LiTiRhSn (space group F$\bar{4}$3m), lattice fixed to that of LiZrRhSn; LDA; incompressibility: 101 GPa